According to DLPNO-CCSD(T)/CBS//B3LYP-D4 plus ωB97M-V/SMD solvation, the aqueous cleavage of the Ge-H bond of Ge(OH)3-H by water (3 further explicit waters, in pure water, an alternative to the lowest path found, direct path with no adduct) (remark: this method missed its lab check; ωB97M-V's barriers for Ge and SiGe are far above those from measured etch rates) has a largest free energy barrier at 25 °C measured from the reactants or any preceding minimum of 161.7 kJ mol⁻¹.
At the r2SCAN+rVV10 on rescaled rev-vdW-DF2 geometries level, atomic nitrogen incorporated interstitially just below the (100)-oriented Cu surface (N areal density 1.7 nm⁻², energetically preferred site between 2.15 and 4.3 Å deep) (remark: the same calculation in rev-vdW-DF2 missed its lab check on pure metals) shows an E_abs = E(host + N) − E(host) − [E(NH3, gas) − 3/2 E(H2, gas)] of 2.83 eV and an energy with respect to surface-adsorbed N of 1.54 eV.